DFT results

HSE06 predicts that the Ca$_{\mathrm{Ga}}$–B$_{\mathrm{Ga}}$ pair in gallium(III) nitride (charge 0, spin 1/2, about Cs symmetry, nucleus: N with 3 Ga at 1.96 Å, with the most spin) has a net p spin on the atom (in its PAW sphere) of 0.534 electrons.
HSE06 gives the Cd$_{\mathrm{Al}}$ defect in aluminium nitride (charge 0, spin 1/2, about C3v symmetry, nucleus: N with 3 Al at 1.83 to 1.87 Å and 1 Cd at 2.12 Å, 3.49 Å from the atom with the most spin, mean of 3 alike) a net p spin on the atom (in its PAW sphere) of 0.042 electrons.
HSE06 gives the La$_{\mathrm{Zr}}$–C$_{\mathrm{O}}$ pair in monoclinic zirconium oxide (charge 0, spin 1/2, on the O site with 4 Zr at a mean 2.21 Å, about C1 symmetry, nucleus: O with 4 Zr at 2.13 to 2.39 Å, 2.63 Å from the atom with the most spin) a net p spin on the atom (in its PAW sphere) of 0.017 electrons.
HSE06 predicts that the H$_{\mathrm{i}}$–Zn$_{\mathrm{Sn}}$ pair in rutile stannic oxide (No. 136) (charge 0, spin 1/2, about C1 symmetry, nucleus: O with 2 Sn at 2.15 to 2.16 Å and 1 Zn at 2.35 Å, with the most spin) has a net p spin on the atom (in its PAW sphere) of 0.729 electrons.
HSE06 gives Zr on Si's site next to interstitial K in α-quartz SiO2 (P3221) (charge 0, spin 1/2, about C1 symmetry, nucleus: O with 2 Si at 1.62 Å, 3.31 Å from the atom with the most spin) (remark: this charge is never the stable one) a net p spin on the atom (in its PAW sphere) of 0.003 electrons.
HSE06 predicts that the v$_{\mathrm{O}}$–Ga$_{\mathrm{Hf}}$ pair in ordered Hf$_{0.5}$Zr$_{0.5}$O$_{2}$ (No. 7) (polar orthorhombic phase, Hf and Zr in alternate (001) planes, charge -2, spin 1/2, on the O site with 2 Hf and 1 Zr at a mean 2.11 Å, about C1 symmetry, nucleus: O with 1 Hf at 2.02 Å and 2 Zr at 2.03 to 2.11 Å, 5.68 Å from the atom with the most spin) has a net p spin on the atom (in its PAW sphere) of 0.006 electrons.
HSE06 gives Sc on Mg's site next to interstitial H in MgO (Fm-3m) (charge +1, spin 1/2, about C3v symmetry, nucleus: O with 1 H at 1.98 Å, 5 Mg at 2.08 to 2.23 Å and 1 Sc at 2.13 Å, 1.98 Å from the atom with the most spin, mean of 3 alike) (remark: this charge is never the stable one) a net p spin on the atom (in its PAW sphere) of 0.081 electrons.
HSE06 gives vanadium (V, which isn't a vacancy) on Ti's site in anatase TiO2 (I41/amd) (charge 0, spin 1/2, about Cs symmetry, nucleus: O with 1 V at 1.87 Å and 2 Ti at 1.97 to 1.98 Å, 1.87 Å from the atom with the most spin) a net p spin on the atom (in its PAW sphere) of -0.012 electrons.
HSE06 gives the v$_{\mathrm{O}}$–W$_{\mathrm{Hf}}$ pair in monoclinic hafnium dioxide (charge +2, spin 1, on the O site with 3 Hf at a mean 2.08 Å, about C1 symmetry, nucleus: O with 1 W at 1.93 Å and 2 Hf at 2.12 to 2.22 Å, 1.93 Å from the atom with the most spin) a net p spin on the atom (in its PAW sphere) of 0.002 electrons.
HSE06 predicts that the Mg$_{\mathrm{B}}$–C$_{\mathrm{N}}$ pair in boron nitride (No. 216) (charge -1, spin 1/2, about C3v symmetry, nucleus: N with 4 B at 1.54 to 1.58 Å, 2.33 Å from the atom with the most spin, mean of 3 alike) has a net p spin on the atom (in its PAW sphere) of 0.036 electrons.
HSE06 predicts that Ga on Al's site next to Mg on Al's site in theta-Al2O3 (C2/m) (charge 0, spin 1/2, on the Al site with 4 O at a mean 1.77 Å and the Al site with 6 O at a mean 1.93 Å, about C1 symmetry, nucleus: O with 3 Al at 1.77 to 1.87 Å, 2.65 Å from the atom with the most spin) (remark: HSE06, which gave the structure, may spread the hole too far) has a net p spin on the atom (in its PAW sphere) of 0.045 electrons.
HSE06 gives F on O's site next to Hf on Ge's site in alpha-quartz GeO2 (P3121) (charge 0, spin 1/2, about C1 symmetry, nucleus: O with 2 Ge at 1.74 to 1.75 Å, 3.37 Å from the atom with the most spin) (remark: this charge is never the stable one) a net p spin on the atom (in its PAW sphere) of 0.004 electrons.
HSE06 gives the O$_{\mathrm{i}}$–Ti$_{\mathrm{Ga}}$ pair in monoclinic gallia (charge 0, spin 1/2, on the Ga site with 6 O at a mean 2.00 Å, about C1 symmetry, nucleus: O with 2 Ga at 1.88 to 1.94 Å, 1 Ti at 1.95 Å and 1 O at 1.97 Å, 1.97 Å from the atom with the most spin) (remark: this charge is never the stable one) a net p spin on the atom (in its PAW sphere) of 0.277 electrons.
HSE06 predicts that the Y$_{\mathrm{Zr}}$–P$_{\mathrm{Si}}$ pair in zircon (ZrSiO$_{4}$) (charge +1, spin 1/2, about Cs symmetry, nucleus: O with 1 Si at 1.63 Å and 2 Zr at 2.15 to 2.27 Å, 2.72 Å from the atom with the most spin, mean of 2 alike) has a net p spin on the atom (in its PAW sphere) of 0.033 electrons.
HSE06 predicts that the Al$_{\mathrm{Si}}$–Al$_{\mathrm{Si}}$ pair in sinoite (disilicon dinitride oxide) (charge -1, spin 1/2, about C1 symmetry, nucleus: O with 2 Si at 1.62 to 1.63 Å, 2.71 Å from the atom with the most spin) has a net p spin on the atom (in its PAW sphere) of 0.021 electrons.
HSE06 gives Ag on Zn's site next to In on Zn's site in wurtzite ZnO (P63mc) (charge +1, spin 1/2, about C1 symmetry, nucleus: O with 3 Zn at 1.93 to 1.99 Å and 1 Ag at 2.07 Å, 2.07 Å from the atom with the most spin) a net p spin on the atom (in its PAW sphere) of 0.125 electrons.
HSE06 gives the Cd$_{\mathrm{In}}$ defect in bixbyite indium sesquioxide (charge 0, spin 1/2, on the In site with 6 O at a mean 2.19 Å, about C2 symmetry, nucleus: O with 1 Cd at 2.14 Å and 3 In at 2.19 to 2.24 Å, with the most spin, mean of 2 alike) a net p spin on the atom (in its PAW sphere) of 0.224 electrons.
HSE06 predicts that the F$_{\mathrm{O}}$–Al$_{\mathrm{Si}}$ pair in hafnon (hafnium orthosilicate) (charge +1, spin 1/2, about C1 symmetry, nucleus: O with 1 Si at 1.63 Å and 2 Hf at 2.11 to 2.32 Å, 2.79 Å from the atom with the most spin) has a net p spin on the atom (in its PAW sphere) of 0.031 electrons.